Simulation summary

Formula	Space group	System	Functional	Calculated minimum direct band gap [eV]	observed
monoclinic ordered In2Se2.5S0.5	#6	at the lattice parameters of Sc4Se5S	r²SCAN	0.943	-
2H-SiC	P63mc	-4.5% uniaxial strain along [0001], other dimensions held	GFN1-xTB (tight binding)	4.581	unstrained SiC (3C, F-43m): smallest direct gap = 6.0 eV (298 K)
Zn2GaAl3O8	R-3m	-	r²SCAN+D4	4.397	-
SnGeSi2O8	Cmmm	-	optB88-vdW	2.313	-
triclinic GaAsSSe3	#1	-	GGA-PBEsol	1.161	-
AgCuAl2O4	P-6m2	-1% biaxial strain in the (0001) plane	r²SCAN0	4.356	-
trigonal ordered Pb2SnSe0.5Te2.5	#156	-	LDA	0.358	-
SrCaZrPbO6	R3	+1.6% uniaxial strain along [1-100], other dimensions held	r²SCAN	2.902	-